DFT results

Crystal, Symmetry, Case, Functional, WF [eV], lab value
orthorhombic La5Si2P2, Cmce, "(110)-oriented surface, outermost layer La, subsurface Si", r2SCAN+rVV10, 2.88, -
V7Ge, I4/mmm, "(101) surface, ending in half a plane of Ge over V", r2SCAN, 4.36, -
cubic Ru2MnAl, Fm-3m, "(111)-oriented surface, outermost layer a half layer of Mn, subsurface Ru", r2SCAN, 4.05, -
rhombohedral Zr3NbC4, R-3m, "(0001)-oriented surface, outermost layer a half layer of Nb, subsurface C", r2SCAN, 2.92, -
tetragonal HfNi4P2, P42/mnm, "(100)-oriented surface, outermost layer a half layer of Hf, subsurface Ni", r2SCAN, 4.19, -
omega-Zr, P6/mmm, "(0001)-oriented surface, outermost layer 2 Zr, subsurface Zr", r2SCAN, 3.32, Zr (P63/mmc): work function 4.05 eV (thermionic)
cubic Sr3Ir4Sn4, I-43m, "(110)-oriented surface, outermost layer SrIr2Sn2, subsurface Ir", r2SCAN, 3.53, -
MgCu2-type ZrFe2, -, "(110)-oriented surface, outermost layer ZrFe, subsurface Fe", r2SCAN, 3.80, -
hexagonal BaAgZn, P-6m2, "(0001)-oriented surface, outermost layer AgZn, subsurface Ba", r2SCAN, 3.81, -
Y3CoSi3, C2/m, "(001) surface, ending in Y over Si", r2SCAN, 2.93, -
monoclinic Ce4Ni6Al23, C2/m, "(001)-oriented surface, outermost layer 2 Al, subsurface Al", r2SCAN, 4.36, -
trigonal V2C, P-3m1, "(10-10)-oriented surface, outermost layer V, subsurface C", r2SCAN, 3.24, -